Simulation summary

* SrNi6In6 (Immm): r2SCAN width of the photon-energy range with hyperbolic dispersion 0.00 eV, average interband ε₂ between 800 and 2500 nm 41
* La$_{2}$AuGaTe$_{5}$ (Cmc2$_{1}$): r²SCAN+rVV10 Pugh's ductility index (B/G) 2.01, longitudinal sound velocity v$_{L}$ 3.22 km s⁻¹, transverse speed of sound 1.76 km s⁻¹, average acoustic velocity 1.97 km s⁻¹, Debye temperature (Θ$_{D}$) 186 K, minimum phonon thermal conductivity 0.38 W m⁻¹ K⁻¹
* TlPbVCl$_{6}$ (P312): r²SCAN+U+rVV10 shifted to the HSE06 gap theoretical excess of the optical onset over the energy gap 0.01 eV, direct absorption onset at α = 10 μm⁻¹ 4.58 eV, direct-transition absorption coefficient α(589 nm) 0.00 per μm, maximum theoretical PV efficiency for a 0.5-micrometer-thick absorber (direct absorption only) 11.6 %
* Sc$_{3}$Rh$_{2}$Ga (P4/mmm): r2SCAN L* 74, CIELAB a* (+ red, − green) 3, CIELAB b* 8, CIELAB chroma 9
* Y$_{4}$AgSeS$_{2}$ (P2/m): r2SCAN maximum ρλ over the transport axes 23.2 ×10⁻¹⁶ Ω m²
* FrNiPdF$_{5}$ (Imma): r²SCAN+U E$_{f}$ -2.19 eV/atom
* GdCmZr$_{2}$O$_{7}$ (Imma): r2SCAN conduction-band effective mass along b 0.71 m_e, electron effective mass along c 0.72 m_e, m$_{e}$*[100] 0.74 m_e
* YPd$_{4}$Zn$_{8}$ (I4/mmm): r2SCAN ε$_{1}$ at 633 nm -10, absorptive part ε$_{2}$ of the complex permittivity for 633 nm light 9.2
* C$_{28}$H$_{24}$Co$_{2}$N$_{6}$O$_{12}$ (P-1): r²SCAN+rVV10 theoretical density 1.86 g/cm3
* MnFePd6 (P4/mmm): r2SCAN E$_{f}$ -0.26 eV/atom
* Sc$_{4}$TiZn$_{5}$ (P4/mmm): r2SCAN Fermi-level DOS projected onto Sc 3d orbitals (per eV per Sc atom) 1.12, Fermi-level DOS projected onto Ti 3d orbitals (per eV per Ti atom) 0.73, Fermi-level DOS projected onto Zn 3d orbitals (per eV per Zn atom) 0.017
* RbPbInCl$_{6}$ (P-31c): r²SCAN+rVV10 effective mass of electrons 2.40 m_e